Simulation summary

formula; space group; method; remark; energy of mixing from SrGa4 and SrMg4 in the I4/mmm structure [meV/atom]
orthorhombic Sr₂Mg₅Ga₃; Amm2; PET-MAD-S 1.6 (machine-learned potential); doubtful: the cell and its end members may not have kept one structure; -115.1